Compound  Symmetry  Functional  Remark  Result
Ca2MgFeSn2  P4/nmm  r2SCAN meta-GGA  -  maximum magnetic moment on an individual atom 3.02 Bohr magnetons; J_s 0.00 T; absolute DOS spin polarization at E_F 0.0 %; energy gain of the FM state over the most stable alternative spin configuration -231 meV per magnetic atom
CoNiLiF₆  P4₂nm  r2SCAN meta-GGA  -  maximum magnetic moment on an individual atom 3.05 Bohr magnetons; J_s 0.00 T; energy gain of the FM state over the most stable alternative spin configuration -39 meV per magnetic atom
Re₂GdSiC  Cmcm  r2SCAN meta-GGA  -  maximum magnetic moment on an individual atom 7.00 Bohr magnetons; J_s 0.00 T; absolute DOS spin polarization at E_F 0.0 %; energy gain of the FM state over the most stable alternative spin configuration -6 meV per magnetic atom
Re₂USi₂  I4/mmm  r2SCAN meta-GGA  the magnetic order is undecided  maximum magnetic moment on an individual atom 2.19 Bohr magnetons; J_s 0.30 T; absolute DOS spin polarization at E_F 6 %; energy gain of the FM state over the most stable alternative spin configuration 1 meV per magnetic atom
CrMoO4  P-421m  r2SCAN meta-GGA  -  maximum magnetic moment on an individual atom 2.42 Bohr magnetons; J_s 0.74 T; energy gain of the FM state over the most stable alternative spin configuration 7 meV per magnetic atom
EuLiP  P6₃/mmc  r2SCAN+rVV10  -  maximum magnetic moment on an individual atom 6.83 Bohr magnetons; J_s 1.34 T; absolute DOS spin polarization at E_F 100 %; energy gain of the FM state over the most stable alternative spin configuration 21 meV per magnetic atom
Ba2FeSiO6  P21  r2SCAN meta-GGA  -  maximum magnetic moment on an individual atom 2.81 Bohr magnetons; J_s 0.00 T; energy gain of the FM state over the most stable alternative spin configuration -1 meV per magnetic atom
InRh₄Co₃  Im3̄m  r2SCAN meta-GGA  -  maximum magnetic moment on an individual atom 2.34 Bohr magnetons; J_s 1.02 T; absolute DOS spin polarization at E_F 71 %; energy gain of the FM state over the most stable alternative spin configuration 194 meV per magnetic atom